DFT results

[PBEsol] In8GeO8 (space group Fm-3m): volume per atom = 17.0 Å3/atom
[r2SCANh] monoclinic InGa2N3 (space group Cc): calculated VBM–CBM gap = 1.84 eV
[r2SCAN+rVV10] hexagonal Ti3Os3Si2P (space group P-62m): net spin moment = 0.00 μB/atom
[r²SCAN] orthorhombic calcium metagermanate (space group Imma): density = 5.15 g cm⁻³, cohesive energy = 5.36 eV/atom; vs lab value: CaGeO3 (perovskite, Pnma): density 5.17 g/cm³
[r2SCAN+rVV10] PtInSb (space group F-43m): density = 10.69 g cm⁻³, energy relative to competing phases = 114 meV per atom, cohesive energy = 4.30 eV/atom, D(EF) = 0.293 per eV per atom
[r²SCAN] orthorhombic AgCdZn2 (space group Cmcm): root-mean-square band velocity at EF = 14.14 10⁵ m/s, intraband plasma frequency for a-axis polarisation = 8.46 eV, Drude plasma frequency for E ∥ b = 8.10 eV, ωp (E ∥ c) = 8.46 eV
[r²SCAN] rhombohedral gallium sesquioxide (space group R-3): E_f = -2.01 eV/atom; vs lab value: Ga2O3 (monoclinic, C2/m): formation enthalpy -1089.1 kJ/mol (298 K)
[r²SCAN] tetragonal Th2Ge2NbN7 (space group P-42_1m), (2 0 1) face (remark: may be polar): surface energy per unit area = 1.40 J/m^2
[r2SCAN+rVV10] cinnabar-type HgSe (space group P3221): E_f = -0.25 eV/atom; vs lab value: HgSe (sphalerite, F-43m): formation enthalpy -58.6 kJ/mol, or -0.304 eV/atom
[r2SCAN+rVV10] cubic Sc4SnSb3 (space group Pm-3m): bulk modulus B0 = 71 GPa
[r²SCAN] tetragonal FeNiSi4 (space group P4/mmm): r2SCAN logarithmically averaged phonon energy ħω_log = 25.1 meV, λL (clean limit, r2SCAN) = 44 nm, clean-limit coherence length (r2SCAN) = 737 nm, twice the first moment of the Eliashberg function α²F(ω) in r2SCAN = 435 meV², Jd (clean limit) = 7 MA/cm²
[r2SCAN+rVV10] Sb2O2ClF (space group P-1): net spin moment = 0.00 μB/atom